DFT results

Task: estimate the DFT (PBEsol) result for vacancy-compensated Li-doped Pca2₁ Hf0.5Zr0.5O2, Li on 6.25% of cation sites and vacancies on 4.69% of O sites (fully relaxed, one Hf15Zr15Li2O61 special quasirandom structure (SQS), single-domain, x_1 along the long axis and x_3 along P, with P referenced to fluorite) (remark: not checked against measurements; the polar phase is strongly distorted).
Answer: piezoelectric tensor component d31 6.9 pm/V, piezoelectric tensor component d32 -5.3 pm/V, piezoelectric tensor component d15 3.7 pm/V and piezoelectric tensor component d24 15.1 pm/V